DFT results

We ran one-shot HSE06 on r2SCAN+rVV10 orbitals and geometries on an antipolar o-ZrO2 (100) film (Pbca, freestanding, 6 cation layers thick) (2 oxygen per 27 Å² of each face exchanged for 2 fluorine apiece, indices for lattice parameters 10.1, 5.3 and 5.1 Å) (remark: not checked against measurements; the k-mesh can miss a band edge) and found that its average ionization potential of the two surfaces is 8.59 eV, its E_vac − E_CBM averaged over both faces is 3.18 eV and its calculated electronic band gap (counting any surface states) is 5.41 eV.
We ran HSE06 on r2SCAN+rVV10 geometries on a vacuum-separated HfO2 (101) slab containing 2 cation planes and constructed from the tetragonal structure (space group P42/nmc) (4 oxygen per 45 Å² of each face exchanged for 2 fluorine apiece, indices for lattice parameters 3.6, 3.6 and 5.2 Å) (remark: not checked against measurements; the film left that phase as it relaxed, and what it became depends on the search; the phase may yet survive in DFT; the k-mesh can miss a band edge) and found that its average ionization potential of the two surfaces is 11.12 eV, its E_vac − E_CBM averaged over both faces is 3.76 eV and its calculated electronic band gap (counting any surface states) is 7.36 eV.